Computed values

crystal & case & method & remark & Si 2p3/2 core ionization energy (relative to the vacuum level of the surface with no adsorbate, calibrated using one experimental peak) [eV] & Si 2p3/2 BE shift from the substrate signal [eV] \\
\hline
Cl/Si$_{0.5}$Ge$_{0.5}$(100)-(2×1) with two Cl per dimer, one on each atom & surface Si atom (bonded to Cl, Si and Ge, and to 2 O of the adsorbate; 1.3 Å below the adsorbate-free surface's top heavy atom) beside reacted H2O2 (split into 2 × OH (on Si)), adsorption density 0.82 nm⁻² & HSE06 ΔSCF on r2SCAN+rVV10 geometries & one random arrangement of the alloy; other products may be lower & 107.16 & 1.72 \\